When H interstitial (H_i) near the interface, m-ZrO₂(001) on a-SiO₂ (host a-SiO₂, depth from interface 1: 0.1 Å, bonded neighbors: 1 O at q = +1, 1 Si and 1 Zr at q = -1) is calculated with HSE06 (remark: one site in one model; a metastable level; the H stays a proton, with its electrons on the stack's own atoms; a charge may be bound only by the small cell; this method missed its lab check; includes rebonding), the E_opt(-1→0) above the valence-band top of monoclinic ZrO₂ is 0.43 eV, the energy gained by relaxing the defect in charge state 0 from the geometry of charge state -1 is 3.28 eV and the mass-weighted structural difference between the equilibrium geometries in charge states 0 and -1 is 6.3 amu^½ Å.